Crystal  Symmetry  Method  Remark  Result
monoclinic Al5Zn2  C2/m  SevenNet-0 (machine-learned potential)  without LO-TO splitting  highest Γ-point phonon frequency 243 1/cm
orthorhombic Cd4SSeTe2  Pmm2  PET-MAD-S 1.6+D3(BJ) (machine-learned potential)  -  modulus of rigidity (Hill average) 13.58 GPa; polycrystalline Young's modulus (Hill) 37.12 GPa